Calculated properties

LDA run on HfNi5 [F-43m] (remark: doubtful: it includes the strain energy of another functional's geometry) finished: formation enthalpy = -0.38 eV atom⁻¹
HISS run on BeGeSb2 [I-42d], (1 1 0)-oriented surface, 10.3-Å-thick slab finished: electron affinity (EA) = 4.57 eV
HSE run on pyrite-type SiN2, Se_N, site fraction 1/16 finished: theoretical maximum bandgap in the neighbourhood of the Fermi energy = 2.800 eV, theoretical ε(lowest unoccupied) − ε(highest occupied) = 1.502 eV, total magnetic moment per cell = 1 Bohr magnetons, largest local spin magnetic moment μ_spin = 0.312 Bohr magnetons
HSEsol run on Fe3Pd13 [Amm2], Pt_Pd (site 3 of 7), site fraction 1/26 finished: mean density of states in a window of roughly ±0.4 eV centred on EF = 0.432 states/eV per atom, spin polarization around the Fermi energy = -49.27 %, total magnetic moment per cell = 28.94 Bohr magnetons, largest local spin magnetic moment μ_spin = 3.818 Bohr magnetons
HLE17 run on Mg6S5Se [C222] finished: electron effective mass m* = 0.31 m_e
r²SCAN run on MgYCuP2 [P3m1], (11-20)-oriented surface, 16.0-Å-thick slab finished: E_vac − E_VBM = 3.88 eV
optPBE-vdW run on BiNbO4 [P-1], Mo substituting for Nb (site 2 of 2), 1 in 4 (remark: doubtful: it includes the strain energy of another functional's geometry) finished: ΔE_sub = 3.22 eV
vdW-DF run on ScAuAgGa [F-43m], (1 1 0)-oriented surface, 9.2-Å-thick slab (remark: doubtful: it includes the strain energy of another functional's geometry) finished: specific surface energy = 0.95 J m-2
GGA-PBEsol run on Ni3Ga7 [Im-3m], Fe_Ni, site fraction 1/12 finished: mean density of states in a window of roughly ±0.4 eV centred on EF = 0.349 states/eV per atom
r²SCAN run on Co2AlSi2 [P-3m1], Sn substituting for Co, 1 in 12 finished: mean density of states in a window of roughly ±0.4 eV centred on EF = 0.233 states/eV per atom
GGA-PBEsol run on TaIrAl [P-62m], neutral Ir-on-Al antisite, 27-atom cell, from the pure elements finished: formation enthalpy = -0.19 eV
AM05 run on Hf2Ge [I4/mcm], Sb_Ge, site fraction 1/8 (remark: doubtful: it includes the strain energy of another functional's geometry) finished: ΔE_sub = 0.86 eV